Computed values

[r²SCAN+rVV10 shifted to the HSE06 gap] tetragonal CH3NdO7S (P4_3, No. 78): n(E ⊥ c) at 589 nm = 1.68, refractive index for 589 nm light polarised parallel to the c-axis = 1.66
[r²SCAN shifted to the HSE06 gap with spin–orbit coupling] tetragonal Bi2LaO4I (P4/mmm, No. 123): n(E ⊥ c) at 589 nm = 2.91, refractive index for 589 nm light polarised parallel to the c-axis = 2.57
[r²SCAN+rVV10 shifted to the HSE06 gap] orthorhombic potassium sodium lutetium phosphide K2NaLuP2 (Ibam, No. 72): index of refraction for a-polarized light (589 nm) = 2.48, refractive index for 589 nm light polarised parallel to the b-axis = 2.49, refractive index for 589 nm light polarised parallel to the c-axis = 2.69
[r²SCAN shifted to the HSE06 gap] monoclinic strontium rhenium oxide Sr7Re4O19 (C2/m, No. 12): index of refraction at 589 nm for light polarized almost perpendicular to the ac-plane = 0.46, refractive index for 589 nm light polarised at an angle of 3° to the a-axis = 1.35, refractive index (589 nm, nearly ⊥ ab plane) = 0.68